DFT results

[PBEsol] L10 NiPt [P4/mmm], Al substituting for Ni, 1 in 16: density of states within about 0.4 eV of the Fermi level = 1.438 states/eV per atom, spin polarisation near the Fermi level = -31.98 %, net spin moment of the cell = 14.32 μB, largest spin moment on one atom = 0.683 μB
[r2SCAN+D3(BJ)] Bi2SSeI2, Br-on-I substitution (Br_I) (site 2 of 2) in a sheet, 1 of 12 replaced: calculated widest gap near the Fermi level = 1.919 eV, calculated gap between filled and empty levels = 1.919 eV
[HSE12s] AuCoO2 (11-20) surface [#166], thickness t = 10.0 Å: electron affinity = 3.65 eV
[WC] Zr2TaGe2 (100) surface [#127], thickness t = 6.9 Å (remark: doubtful: it includes the strain energy of another functional's geometry): surface energy = 2.55 J/m2
[LDA] Sr6Se2Te3S [#8] (remark: doubtful: it includes the strain energy of another functional's geometry): energy of mixing from Sr3SeTe2 and Sr3SeS2 in the P-3m1 structure = 18.59 meV/atom
[SCAN+rVV10] At2BrCl5 [#8]: volume = 31.3 Å³/atom
[rMS-RPBEl] LaRhAsO [#129], neutral vacant As site (Va_As), 32-atom supercell, referenced to the pure elements (remark: doubtful: it includes the strain energy of another functional's geometry): defect formation energy = 1.97 eV
[r²SCAN] HfZr3N2 [P-3m1], neutral Zr interstitial, 36-atom cell: density of states within about 0.4 eV of the Fermi level = 0.596 states/eV per atom
[HSE12] LaRhNiSnAs [#129], neutral interstitial B atom (B_i), cell size N_atoms = 30: density of states within about 0.4 eV of the Fermi level = 0.367 states/eV per atom
[r2SCAN+D3(BJ)] TiMoSe4 [#12], freestanding sheet, 1L: cleavage energy = 0.45 J/m2
[PET-OMAD-S (machine-learned potential)] Hf4RuZn3 [#123]: energy of formation = -0.34 eV/atom
[HSE06] CoSn2 [I4/mcm], (100) surface, 12.6 Å film: calculated band gap = 0.00 eV
[HSE06] CuNb2Se6, S substituting for Se (site 2 of 3) in a sheet, 1 in 18 (remark: doubtful): work function = 5.24 eV
[rev-vdW-DF2] HfTi3S2Se4Te2 [Cm] (remark: doubtful): density of states within about 0.4 eV of the Fermi level = 0.386 states/eV per atom
[HSE06] Cd2HgZnTe4 [#25], neutral vacant Cd site (Va_Cd), cell size N_atoms = 32: calculated widest gap near the Fermi level = 1.113 eV
[HSE06] Nb3AgHg [#42]: density of states within about 0.4 eV of the Fermi level = 0.435 states/eV per atom, energy of mixing from Nb3Ag2 and Nb3Hg2 in the I4/mmm structure = -26.30 meV/atom
[PBEsol] HfTi2Si2 (100) surface [#127], thickness t = 3.4 Å: work function = 4.08 eV
[HSE06] Ag9Zn2Al [#123], neutral antisite Ag on the Zn sublattice (Ag_Zn), 24-atom supercell, referenced to the pure elements (remark: doubtful: it includes the strain energy of another functional's geometry): defect formation energy = 0.19 eV
[r²SCAN] Sc6Bi2Se11S [#6]: density = 5.482 g/cm³, mean distance to the nearest neighbour = 2.707 Å, lattice constant a = 11.32 Å, lattice constant b = 3.979 Å, lattice constant c = 11.34 Å, β of the conventional cell = 109.6 °
[r²SCAN] Mg4Zn2Cd2TeSSe6 [#8]: density = 4.294 g/cm³, mean distance to the nearest neighbour = 2.524 Å, lattice constant a = 15.51 Å, lattice constant b = 4.200 Å, lattice constant c = 14.59 Å, β of the conventional cell = 117.9 °
[HISS+SOC] TiGeTe4 [#36], freestanding sheet, 1L: calculated smallest direct gap = 1.079 eV
[PBEsol] Ca2Mg3Pd [#166]: energy of formation = -0.28 eV/atom
[r²SCAN] CuTiGe (010) surface [#62], thickness t = 3.8 Å: calculated band gap = 0.00 eV
[PET-MAD-S 1.6 (machine-learned potential)] TiCu3Zn4 [P4/mmm], neutral Zn-on-Ti antisite, 32-atom cell, from the pure elements: defect formation energy = 0.61 eV